With DFT (r2SCAN), we obtain for V8Mo (space group I4/mmm) an average volume per atom of 13.6 Å³/atom.
Calculations on Cs4HF3 (space group Pm-3m) with r2SCAN+rVV10 yield an average volume per atom of 27.0 Å³/atom.
Calculations on C24H30F8N2O6 (space group P-1) with r2SCAN+rVV10 yield an average volume per atom of 9.1 Å³/atom.
Calculations on SrAgAlF6 (space group P-31c) with DFT (r2SCAN) yield an average volume per atom of 14.6 Å³/atom.
With DFT (r2SCAN), we obtain for SnNbF6 (space group C2/m) an average volume per atom of 18.7 Å³/atom.
Calculations on Cs3La2DySe6 (space group C2/m) with r2SCAN+rVV10 yield an average volume per atom of 34.4 Å³/atom.
With DFT (r2SCAN), we obtain for ScAuAl (space group P-62c) an average volume per atom of 18.4 Å³/atom.
With DFT (r2SCAN), we obtain for BaAg4As3 (space group P4/mmm) an average volume per atom of 22.2 Å³/atom.
With DFT (r2SCAN), we obtain for BaAg6Zn6 (space group Immm) an average volume per atom of 17.9 Å³/atom.
With DFT (r2SCAN), we obtain for V6GaSi (space group Amm2) an average volume per atom of 13.2 Å³/atom.
Calculations on Ti5CrRu6 (space group Immm) with DFT (r2SCAN) yield an average volume per atom of 14.2 Å³/atom.
With DFT (r2SCAN), we obtain for CrPd9Te2 (space group P4/mmm) an average volume per atom of 16.1 Å³/atom.
Calculations on Y3Zn3Ga2 (space group Cmcm) with DFT (r2SCAN) yield an average volume per atom of 20.7 Å³/atom.
With r2SCAN+rVV10, we obtain for CsKZnCl4 (space group P2_1/m) an average volume per atom of 29.3 Å³/atom.
Calculations on Ta4Pt5Ge5 (space group I-4) with DFT (r2SCAN) yield an average volume per atom of 19.3 Å³/atom.
Calculations on RbEuZnSe3 (space group Cmcm) with r2SCAN+rVV10 yield an average volume per atom of 29.1 Å³/atom.